DFT results

WMoN2 (space group P3m1), (11-20) surface, 4.4 Å film
functional: GGA-PBE
DOS near E_F (about ±0.2 eV): 0.415 states/eV per atom

rhombohedral Li3Al2 (0001) surface (space group R-3m), 14.1 Å thick film
functional: PBE+D3(BJ)
DOS near E_F (about ±0.2 eV): 0.471 states/eV per atom

monoclinic Bi4Sb4S6Te5Se (space group Pm)
functional: LDA
remark: doubtful
harmonic average of the effective mass of holes over crystal directions: 0.375 m_e

B1 AlN (110) surface, 21.5 Å thick film
functional: LDA
CBM depth below vacuum: 3.5 eV
measured: AlN (P63mc): electron affinity 1.9 eV

monoclinic Ti4IrNi3Si4 (space group Pm), neutral titanium vacancy (VTi) (next to 2 Ir, 4 Ni and 5 Si), vs. pure elements, 24 atoms/cell
functional: LDA
remark: doubtful: it includes the strain energy of another functional's geometry
defect formation enthalpy ΔH_f: 4.2 eV

monoclinic SnSSe (space group C2/m), two-dimensional (2D) nanosheet, N = 2 layers
functional: PBE+D3(BJ)
remark: doubtful
effective mass of electrons: 0.34 m_e

rhombohedral Pb4SnSe3Te2 (space group R3m)
functional: GGA-PBE
unit-cell parameter a: 4.471 Å
lattice parameter c: 54.91 Å
mass density: 7.544 g/cm3
average distance from each atom to its closest neighbor: 3.119 Å
shortest nearest-neighbor distance: 3.029 Å

orthorhombic Sn2SiGeO8 (space group Immm)
functional: r²SCAN
theoretical E_gap: 2.3 eV

hexagonal RhCo (11-20) surface (space group P-6m2), 8.0 Å thick film
functional: LDA
DOS near E_F (about ±0.2 eV): 1.760 states/eV per atom
spin polarization near the Fermi level: -26.19 %
maximum site-projected spin moment: 1.944 Bohr magnetons

Bi2Sc3InSb2Te12, sheet
functional: GGA-PBE
remark: doubtful
IP: 5.2 eV

trigonal GeSi3 (space group P3m1), germanium-site aluminum (AlGe), 1-in-9 doping, with -1.5% equibiaxial strain parallel to (0001)
functional: PW91
remark: doubtful
theoretical widest DOS gap near the Fermi level E_F: 0.325 eV
theoretical HOMO-LUMO energy gap ΔE_HL: 0.000 eV

rutile-type SiO2 (100) surface, 12.6 Å thick film
functional: r²SCAN
surface energy γ: 1.4 J m⁻²
measured: SiO2 (phase not stated): mean surface energy 0.307 J/m² (silica)